Compound  Space group  Case  Functional  Result
trigonal ZrSSe  P3m1  -  r2SCAN+D3(BJ)  lattice constant a 3.728 Å; lattice constant c 24.05 Å
orthorhombic ScTa2Ru  Immm  -  MGGAC  density of states within about 0.2 eV of the Fermi level 0.733 states/eV per atom; mean Fermi velocity 3.762 10⁵ m/s
tetragonal LaYAuZn  P4mm  V_Y^× defect, 32-atom cell  r2SCAN+SOC  density of states within about 0.4 eV of the Fermi level 0.735 states/eV per atom
trigonal Hf2NbC3  P-3m1  Sc_Nb defect, 1 in 4  r2SCAN  substitution energy -0.44 eV